First-principles data

Formula; Case; Functional; Remark; Result
non-crystalline In-Zn oxide of metal composition In:Zn = 5:1; "In atom (bonded to 4 O; 3.95 Å from the defect) at interstitial H (charge -1; as H on metal; nearest metals In at 1.8 Å, In at 2.3 Å, In at 2.4 Å, In at 3.6 Å and In at 3.7 Å)"; r²SCAN; "such values missed their lab check, which had only other elements; a learned potential made the glass; usually not the lowest form at this charge; includes a lasting rearrangement of the glass"; "¹¹⁵In nuclear quadrupole coupling constant (C_Q) 238 MHz; quadrupole asymmetry parameter η 0.80"
non-crystalline In-Ga oxide of metal composition In:Ga = 2:1; In atom (bonded to 5 O at 2.04 to 2.18 Å), quenched, defect-free, sample ID 7; HSE06 on r2SCAN geometries; "such values missed their lab check, which had only other elements; a learned potential made the glass; the sign means little, as η is near 1"; ¹¹⁵In nuclear quadrupole coupling constant (C_Q) 181 MHz